Computed values

1. bare m-HfO2(-111) surface, C atom (bonded to 3 H and N; one of 6 alike) of intact adsorbed SiH(NMe2)3, adsorption density 0.76 nm⁻²: r2SCAN+rVV10 carbon–hydrogen bond length 1.09 Å, carbon–nitrogen bond length 1.48 Å, z − z(top heavy atom of the adsorbate-free surface) 2.1 Å
2. clean W(110) surface, C atom (bonded to H, 2 C and Mo, and to W of the surface; C-C 1.45 to 1.53 Å, C-Mo 2.32 Å, C-surface W 2.33 Å) of intact adsorbed Mo(C6H6)2, adsorption density 0.88 nm⁻²: r2SCAN+rVV10 (remark: partly dissociated, with a bond stretched by over 18%) carbon–hydrogen bond length 1.09 Å, z − z(top heavy atom of the adsorbate-free surface) 2.4 Å
3. α-cristobalite SiO2(101) with 4.9 single silanols per nm², C atom (in C5H7CuO2; bonded to H and 2 C) of the adsorbed product of the step O-H* + Cu(acac)2 → O-Cu(acac)* + Hacac, coverage 0.61 per nm²: r2SCAN+rVV10 (remark: the product may have lower forms) carbon–hydrogen bond length 1.08 Å, shortest C–C bond length 1.39 Å, longest C–C bond 1.40 Å, z − z(top heavy atom of the adsorbate-free surface) 2.8 Å
4. (SH + H)/Ge(100)-(2×1) (one pair per dimer, all SH on one side of the row), C atom (in C2H5Zn; bonded to 3 H and C) of the adsorbed product of the step S-H* + ZnEt2 → S-ZnEt* + C2H6, adsorption density 0.78 nm⁻²: r2SCAN+rVV10 (remark: the product may have lower forms) carbon–hydrogen bond length 1.09 Å, r(C-C) 1.53 Å, z − z(top heavy atom of the adsorbate-free surface) 2.1 Å
5. hydroxyl-terminated α-Al2O3(0001) at a bridging OH coverage of 15.3 nm⁻², C atom (in a molecule with no bond to the surface; bonded to 2 H and 2 C; one of 2 alike) of intact adsorbed butanal, adsorption density 0.73 nm⁻²: r2SCAN+rVV10 carbon–hydrogen bond length 1.09 Å, r(C-C) 1.52 Å, z − z(top heavy atom of the adsorbate-free surface) 3.2 Å
6. bare TiN(100), C atom (in C3H7O; bonded to 3 H and C; one of 2 alike) of the adsorbed product of the step Ti(OiPr)4 → Ti(OiPr)3* + OiPr*, coverage 0.86 per nm²: r2SCAN+rVV10 (remark: not fully relaxed in its magnetic state; the product may have lower forms) carbon–hydrogen bond length 1.09 Å, r(C-C) 1.53 Å, z − z(top heavy atom of the adsorbate-free surface) 4.4 Å
7. bare bixbyite In2O3(111), C atom (bonded to 3 H and Si; C-Si 1.88 Å; one of 2 alike) of intact adsorbed SiMe3(NMe2), coverage 0.56 per nm²: r2SCAN+rVV10 carbon–hydrogen bond length 1.09 Å, z − z(top heavy atom of the adsorbate-free surface) 4.0 Å
8. adsorbate-free β-Si3N4(0001), C atom (bonded to 3 H and Si; C-Si 1.86 Å) of intact adsorbed SiMe3(NHSiMe3), adsorption density 0.67 nm⁻²: r2SCAN+rVV10 (remark: the surface is metastable, as it has a lower form; at best metastable, as a reacted form is lower) carbon–hydrogen bond length 1.09 Å, z − z(top heavy atom of the adsorbate-free surface) 2.0 Å